reaction Ru(cymene)(tmm)* → Ru(CH2C(CH)CH2)(cymene)* + H* on Ru(0001) precovered with 5.0 O per nm², 1.59 nm² cell, cymene: p-cymene, tmm: trimethylenemethane / optB88-vdW//rev-vdW-DF2 (remark: the same calculation in rev-vdW-DF2 missed its lab check on clean surfaces' barriers; the barrier may be too low, as DFT didn't follow the whole path) / E_a from the adsorbed reactant: 0.66 eV
NiCl₂* → NiCl* + Cl* on Ni-precovered Ni/Si-terminated NiSi(111) (7.8 Ni/nm²), 1.16 nm² cell / optB88-vdW//rev-vdW-DF2 (remark: the same calculation in rev-vdW-DF2 missed its lab check on clean surfaces' barriers; it may split as it lands; the barrier may be too high, as the path starts above the reactants' lowest state; the saddle has no imaginary mode on a rigid slab) / E_a from the adsorbed reactant: 0.21 eV
SiF₂CH₃* → CH₃* + SiF₂* step on the Si-terminated ZrSi₂(021) slab (bulk axes ordered c < a < b) / rev-vdW-DF2 (remark: this method missed its lab check) / E_a from the adsorbed reactant: 1.59 eV
the reaction Al(C2H5)(acac)* → Al(C2H5)* + acac* on Al/Cu-terminated θ-CuAl2(101), acac: acetylacetonate / r2SCAN+rVV10//rev-vdW-DF2 (remark: the same calculation in rev-vdW-DF2 missed its lab check) / E_a from the adsorbed reactant: 1.30 eV
the reaction MoCl5* → MoCl4* + Cl* on Mo(321) precovered with 10.8 H per nm², 1.11 nm² cell / RPBE//rev-vdW-DF2 (remark: it may split as it lands; the saddle has no imaginary mode on a rigid slab; the layer rearranges into a higher form than its reference, and a lower one may exist; further bonds break past the saddle) / E_a from the adsorbed reactant: 0.24 eV
decomposition of SiH₃N(CH₃)₂* to N(CH₃)₂* + SiH₃* on t-WSi₂(112) with Si termination and a precoverage of 4.8 CH₃/nm², 1.24 nm² cell / RPBE//rev-vdW-DF2 (remark: the layer rearranges into a higher form than its reference, and a lower one may exist; the reactant is unbound in this method, so this means little) / E_a from the adsorbed reactant: 2.33 eV
the reaction CHC* → C2* + H* on Al-terminated Ni2Al3(10-11) / optB88-vdW//rev-vdW-DF2 (remark: the same calculation in rev-vdW-DF2 missed its lab check) / E_a from the adsorbed reactant: 0.98 eV
surface reaction CCCHCHO_ads → CHCHCC_ads + O_ads on single-crystal Ir(100) / rev-vdW-DF2 (remark: this method missed its lab check) / E_a from the adsorbed reactant: 0.87 eV
the reaction Rh(hfac)(CO)2* → Rh(CO)2* + hfac* on Rh(111) precovered with 23.5 B per nm², 1.57 nm² cell, hfac: hexafluoroacetylacetonate / r2SCAN+rVV10//rev-vdW-DF2 (remark: the same calculation in rev-vdW-DF2 missed its lab check on clean surfaces' barriers; the surface itself rearranges; the layer has a lower arrangement that the search missed; the saddle has no imaginary mode on a rigid slab; the search may have missed a lower arrangement of the layer; DFT didn't follow the whole path; an earlier saddle may be higher; the slab's lower magnetic state isn't used) / E_a from the adsorbed reactant: 0.48 eV
reaction Al(CH3CH(CH2)CH3)(acac)* → Al(acac)* + CH3CH(CH2)CH3* on Al-terminated NiAl(100), acac: acetylacetonate / optB88-vdW//rev-vdW-DF2 (remark: the same calculation in rev-vdW-DF2 missed its lab check) / E_a from the adsorbed reactant: 1.49 eV
elementary step Si₃H₈* → SiH₃SiHSiH₃* + H* on the Si termination of tetragonal MoSi₂(112) at 5.6 nm⁻² I precoverage, 1.24 nm² cell / RPBE//rev-vdW-DF2 (remark: the surface itself rearranges; the barrier may be far too high, as the path may not begin at the reactant's lowest pose; the layer rearranges into a higher form than its reference, and a lower one may exist; the search may have missed a lower arrangement of the layer; the reactant is unbound in this method, so this means little) / E_a from the adsorbed reactant: 2.22 eV
Al(C₂H₅)₂F* → Al(C₂H₅)F* + C₂H₅* on D0₂₃ ZrAl₃(110) (Al-terminated) / r2SCAN+rVV10//rev-vdW-DF2 (remark: the same calculation in rev-vdW-DF2 missed its lab check; the top lies below the separated reactants or products) / E_a from the adsorbed reactant: 0.03 eV / saddle-point energy with respect to the gaseous reactant: -1.92 eV
elementary step SiH₃N(CH₃)₂* → N(CH₃)₂* + SiH₃* over the Si termination of NbSi₂(101̄2) in the presence of preadsorbed iodine (5.2 atoms/nm²), 1.53 nm² cell / rev-vdW-DF2 (remark: this method missed its lab check on clean surfaces' barriers; an adsorbed state may be short-lived; the layer rearranges into a higher form than its reference, and a lower one may exist; further bonds break past the saddle) / E_a from the adsorbed reactant: 1.42 eV
process Hf(NH₃)F₃(a) → Hf(NH₂)(HF)F₂(a) at the Hf/N-terminated HfN(100) surface / RPBE//rev-vdW-DF2 / E_a from the adsorbed reactant: 1.74 eV
AlCl₃* dissociation to AlCl₂* + Cl* on the Al/Ir termination of IrAl(110), Cl-precovered at 7.8 nm⁻², 1.02 nm² cell / optB88-vdW//rev-vdW-DF2 (remark: the same calculation in rev-vdW-DF2 missed its lab check on clean surfaces' barriers; an adsorbed state may be short-lived; it may split as it lands; the layer rearranges into a higher form than its reference, and a lower one may exist; only an estimate, as no saddle converged; the reactant is unbound in this method, so this means little) / E_a from the adsorbed reactant: 0.44 eV
elementary step SiHCl₃* → SiCl₃* + H* on the Si termination of Mo₃Si(110) at 11.8 nm⁻² N precoverage, 1.35 nm² cell / optB88-vdW//rev-vdW-DF2 (remark: the same calculation in rev-vdW-DF2 missed its lab check on clean surfaces' barriers; the surface itself rearranges; the layer rearranges into a lower form than its reference; the layer has a lower arrangement that the search missed; counts from the reactant's rearranged layer; may include a further rebuilding of the surface) / E_a from the adsorbed reactant: 0.57 eV
Ru(CH₃)Cl(CO)₃* dissociation into RuCl(CO)₃* and CH₃* on the Al/Ru-terminated RuAl(110) surface / r2SCAN+rVV10//rev-vdW-DF2 (remark: the same calculation in rev-vdW-DF2 missed its lab check; the slab's lower magnetic state isn't used) / E_a from the adsorbed reactant: 1.20 eV
elementary step Co(CO)₄* ⟶ Co(CO)₃* + CO* on CoSi₂(111) (Si termination) precovered with 5.4 CH₃/nm², 1.12 nm² cell / rev-vdW-DF2 (remark: this method missed its lab check on clean surfaces' barriers; the surface itself rearranges; only an estimate, as no saddle converged) / E_a from the adsorbed reactant: 0.34 eV
reaction Pt(CH3)2(Cp)* → Pt(CH3)(Cp)* + CH3* on Si-terminated PtSi(011) (axes b < a < c) / r2SCAN+rVV10//rev-vdW-DF2 (remark: the same calculation in rev-vdW-DF2 missed its lab check) / E_a from the adsorbed reactant: 0.50 eV
dissociation of adsorbed Al(CH₃)₃ into adsorbed Al(CH₃)₂ and CH₃ on the Al/Sc-terminated Al₃Sc(111) surface bearing 5.2 I atoms per nm², 1.16 nm² cell / r2SCAN+rVV10//rev-vdW-DF2 (remark: the same calculation in rev-vdW-DF2 missed its lab check on clean surfaces' barriers; the layer rearranges into a higher form than its reference, and a lower one may exist) / E_a from the adsorbed reactant: 0.55 eV / activation barrier for the back reaction starting from separately adsorbed products: 0.83 eV / saddle-point energy with respect to the gaseous reactant: -0.11 eV
PO* → O* + P* on Pt(111) / RPBE//rev-vdW-DF2 / E_a from the adsorbed reactant: 2.46 eV
the reaction cyclo[CH(SiCl2)CHCHCHCH]* → (Cp)* + SiCl2* on Si-terminated HfSi(210) (axes b < c < a) / optB88-vdW//rev-vdW-DF2 (remark: the same calculation in rev-vdW-DF2 missed its lab check) / E_a from the adsorbed reactant: 0.47 eV
surface reaction P(CH₃)₃* → P(CH₃)₂* + CH₃* on η2 CuAl(001) (Al/Cu termination, b < c < a setting) / r2SCAN+rVV10//rev-vdW-DF2 (remark: the same calculation in rev-vdW-DF2 missed its lab check) / E_a from the adsorbed reactant: 1.98 eV / saddle-point energy with respect to the gaseous reactant: 0.46 eV